AM05 run on tetragonal Zr₂CoRh in P4/mmm finished: volume = 16.3 Å³/atom
PET-OMAD-S (machine-learned potential) run on hexagonal Zr₅TaC₂N₄ in P6̄m2 finished: volume = 11.8 Å³/atom
vdW-DF-cx run on Ti3Sn in Pm-3m, +0.5% uniaxial strain along [111] finished: volume = 17.5 Å³/atom
PET-MAD-S 1.6 (machine-learned potential) run on InGa5P3Sb3 in P3m1, -2% biaxial strain in the (11-20) plane finished: volume = 24.7 Å³/atom